DFT results

With PBEsol, we obtain for the CoCu2Ni (11-20) surface in No. 156 (t_film = 6.2 Å) a DOS near E_F (about ±0.2 eV) of 0.911 states/eV per atom, a DOS spin polarization near E_F of -63.31 % and a largest local magnetic moment (spin contribution) of 1.881 μ_B.

Calculations on CaEuFe4Si4 in No. 65 with PET-OMat-S (machine-learned potential) yield a transverse elastic wave velocity in the polycrystal of 3.276 km s⁻¹ and a Debye temperature from elastic constants of 432.3 K.

Calculations on the Hg2SeTe (100) surface in No. 31 (t_film = 13.4 Å) with r2SCAN yield an E_vac − E_CBM of 4.69 eV.

Calculations on the Ru2Ti3W (110) surface in No. 123 (t_film = 8.7 Å) with PBEsol yield a work function of 4.64 eV.

Calculations on a neutral vacant indium site in In2ScZn in No. 123 (vs. pure elements, 32 atoms/cell) with PET-OMat-S (machine-learned potential) yield a defect formation enthalpy ΔH_f of 1.06 eV.

Calculations on Cd4SeS2Te in Cm with PBEsol yield a ΔE_f of -0.52 eV atom⁻¹.

With PBEsol, we obtain for the (11-20) surface of InAlPSb in P3m1 (4.2 Å film) a calculated minimum vertical band gap of 1.778 eV.

With r2SCAN, we obtain for a bismuth-for-germanium substitution (site 3 of 3) in Cu3Ge4PtSr2 in No. 21 (1 out of 12) an a-axis lattice constant of 6.176 Å, a lattice parameter b of 6.172 Å, a cell parameter along the c axis of 10.14 Å, a mean dopant–neighbour distance over the 5 closest atoms of 2.796 Å and a change in average atomic volume of 2.783 %.

With PBEsol, we obtain for Al2BaSn2 in No. 139 an a-axis lattice constant of 4.656 Å and a cell parameter along the c axis of 12.39 Å.

Calculations on the CuO3V (010) surface in No. 8 (t_film = 9.4 Å) with vdW-DF2 yield an E_vac − E_CBM of 5.29 eV.

With r2SCAN, we obtain for a neutral bismuth antisite on the antimony site in Ag2BiK4Sb in No. 38 (32-atom simulation cell) an average outward displacement of the defect's nearest neighbors of 0.032 Å and a largest host-atom relaxation distance of 0.039 Å.

Calculations on a neutral cobalt antisite on the tantalum site (next to 12 Co, 2 Nb and 2 Ta) in Co8NbTa2Ti in No. 25 (vs. pure elements, 24 atoms/cell) with r2SCAN yield a defect formation enthalpy ΔH_f of 0.43 eV.

With PBEsol, we obtain for the AlSc2Zn (110) surface in No. 123 (t_film = 7.0 Å) a surface energy per unit area of 1.49 J m-2.

With HSE06, we obtain for a barium-for-lanthanum substitution in F4La2S2Sr in No. 139 (1 out of 10) (remark: doubtful: it includes the strain energy of another functional's geometry) a ΔE_sub of 3.18 eV.

With OFR2, we obtain for AlBaCuSi2 in No. 119 a DOS near E_F (about ±0.4 eV) of 0.243 states/eV per atom.

With r2SCAN, we obtain for the Mo3Nb2W4 (0001) surface in No. 164 (t_film = 8.2 Å) a work function of 4.11 eV.

Calculations on the GeScSe (100) surface in No. 129 (t_film = 11.0 Å) with PBEsol (remark: doubtful) yield a DOS near E_F (about ±0.2 eV) of 0.306 states/eV per atom.

Calculations on neutral lithium at an interstitial site in B5N4P in No. 44 (vs. pure elements, 70 atoms/cell) with r2SCAN yield a defect formation enthalpy ΔH_f of 5.05 eV.

With SevenNet-0 (machine-learned potential), we obtain for the Co3Ru (10-10) surface in No. 164 (t_film = 6.7 Å) a surface energy per unit area of 2.30 J m-2.

Calculations on a palladium-for-indium substitution in corundum-type diindium trioxide in No. 167 (1 out of 12) with LDA yield a total spin magnetic moment of the cell of 0.956 μ_B and a largest local magnetic moment (spin contribution) of 0.494 μ_B.

With PBEsol, we obtain for a (100) film of CrCo5 (about 7 Å thick ({110} on the underlying cubic axes)) (remark: doubtful) a DOS near E_F (about ±0.2 eV) of 1.345 states/eV per atom, a DOS spin polarization near E_F of -46.81 % and a largest local magnetic moment (spin contribution) of 1.447 μ_B.

Calculations on a sodium-for-tantalum substitution in rhombohedral Ba2BiO6Ta (1 out of 4) with r2SCAN yield a ΔE_sub of 9.04 eV.

With PBEsol+DMFT, we obtain for neutral hydrogen at an interstitial site in C2Mo3N2Ti in No. 156 (32-atom simulation cell) a largest paramagnetic-state d-shell local moment at long times of 0.186 μ_B and a largest instantaneous d-electron local moment of 1.729 μ_B.

Calculations on a rhenium-for-indium substitution in rock-salt indium monoarsenide in No. 225 (1 out of 16) with PBEsol yield an a-axis lattice constant of 5.641 Å, a mean dopant–neighbour distance over the 6 closest atoms of 2.524 Å and a change in average atomic volume of -0.798 %.